cubic Y2O3 (Ia-3); DFT (r2SCAN); vibrational Helmholtz free energy at 50 K: 60 meV per atom; vibrational Helmholtz free energy at 100 K: 58 meV per atom; vibrational Helmholtz free energy at 200 K: 50 meV per atom; vibrational Helmholtz free energy at 298 K: 33 meV per atom; vibrational Helmholtz free energy at 600 K: -55 meV per atom; vibrational Helmholtz free energy at 1000 K: -228 meV per atom
green phase BaCuDy2O5; DFT (r2SCAN); vibrational Helmholtz free energy at 50 K: 52 meV per atom; vibrational Helmholtz free energy at 100 K: 49 meV per atom; vibrational Helmholtz free energy at 200 K: 37 meV per atom; vibrational Helmholtz free energy at 298 K: 16 meV per atom; vibrational Helmholtz free energy at 600 K: -87 meV per atom; vibrational Helmholtz free energy at 1000 K: -281 meV per atom